Simulation summary

PBEsol gives cubic P1 Pd1 Y1 (#216) a volume of 19.6 Å³ per atom.

AM05+SOC predicts that cubic Hf2 Pt1 V1 (#225) has a DOS within ~0.2 eV of E_F of 1.014 states/eV per atom, a largest local magnetic moment (spin contribution) of 0.969 Bohr magnetons and a magnitude of the largest atomic orbital magnetic moment of 0.030 Bohr magnetons.

r2SCAN predicts that rock-salt CaO (Fm-3m) (+1.5% shear strain between [110] and [001]) has a ΔE vs. the undeformed cell of 0.771 meV/atom and a shear stress τ of 1.175 GPa.

PET-OMAD-S (machine-learned potential) predicts that rocksalt NaH has a ΔH_f of -0.21 eV atom⁻¹. In the lab, it shows a formation enthalpy of -56 kJ/mol (298 K, calorimetry).